Nb3Co3C [Fd-3m] by r²SCAN → heat of formation -0.25 eV per atom
LaMg4Ni2 [P4_2/mnm] by r²SCAN → atomic volume 20.0 Å^3/atom
LaNiCd [P-62m] by GGA-PBEsol → rigidity modulus 28 GPa, Young's modulus E 75 GPa
MnFe3Si8 [P4/mmm] by r²SCAN → density 4.99 g/cc, energy relative to competing phases 67 meV atom⁻¹, E_coh 4.75 eV per atom, density of states at the Fermi level 0.33 per eV per atom
Zr3Cr2Ga6 [Pmmn], (011) surface plane by GGA-PBEsol → E_surf 1.78 J/m²
cadmium oxide [Fm-3m] by HSE → magnetic moment 0.00 Bohr magnetons per atom
PbSc3N2 [P6_3/mmc], (10-12) surface plane by GGA-PBEsol → workfunction 3.15 eV
MgAl2Te4 [I-4], (101) surface plane by r²SCAN → E_surf 0.47 J/m²
pyrochlore lutetium stannate by G₀W₀@r2SCAN, before the exciton → computed G0W0 band gap without excitonic effects 5.00 eV
AuGa [Pnma] by the RPA on the bulk modulus (on r2SCAN's orbitals) → RPA bulk modulus 106.6 GPa
kesterite Cu2BeSnSe4 by DD-r2SCANH with spin-orbit coupling → computed energy band gap 0.96 eV
BeAl2SiN4 [Pc] by HSE → computed smallest valence-to-conduction band separation at the same k-point 6.53 eV